Simulation summary

crystal & symmetry & case & method & result \\
\hline
Cu & Fm-3m & W-P pair (W on Cu's site and P on Cu's site), 108-site supercell, 3.62 Å apart, on lattice sites 3.57 Å apart, sharing 4 host neighbours & DFT (r2SCAN) & relaxation volume difference ΔΩ$_{rel}$ (pair minus sum of isolated defects) 0.4 Å³; largest displacement among the host lattice atoms 0.05 angstrom; QTAIM atomic charge q(W) 0.54 e; shortest W-Cu interatomic distance 2.55 angstrom; off-center displacement of W 0.03 angstrom; QTAIM atomic charge q(P) -0.53 e \\
Ir & Fm-3m & Al-O pair (Al on Ir's site and O off-centre on a vacant Ir site), 108-site supercell, 4.57 Å apart, on lattice sites 3.85 Å apart, sharing no host neighbours, O beside 3 Ir & DFT (r2SCAN) & relaxation volume difference ΔΩ$_{rel}$ (pair minus sum of isolated defects) 0.3 Å³; largest displacement among the host lattice atoms 0.11 angstrom; QTAIM atomic charge q(Al) 2.24 e; shortest Al-Ir interatomic distance 2.70 angstrom; off-center displacement of Al 0.02 angstrom; QTAIM atomic charge q(O) -0.79 e \\
Al & Fm$\bar{3}$m & Cu-N pair (Cu on Al's site and interstitial N), 108-site cell, d$_{pair}$ = 3.38 Å, 2 host neighbors in common, CN(N–Al) = 4 & DFT (r2SCAN) & relaxation volume difference ΔΩ$_{rel}$ (pair minus sum of isolated defects) 0.5 Å³; largest displacement among the host lattice atoms 0.14 angstrom; QTAIM atomic charge q(Cu) -0.87 e; shortest Cu-Al interatomic distance 2.72 angstrom; off-center displacement of Cu 0.08 angstrom; QTAIM atomic charge q(N) -2.47 e \\